Compound; System; Functional; Remark; ΔE_seg (bulk Ru substitutional reference, negative = exothermic segregation) [eV]
Mo at the Σ13 (31-40)[0001] symmetric tilt grain boundary in hcp Ru; on a Ru site at a distance of 0.7 Å from the grain boundary plane, 1 solute atom per 0.83 nm² of boundary; r²SCAN; this method missed its lab check; -0.29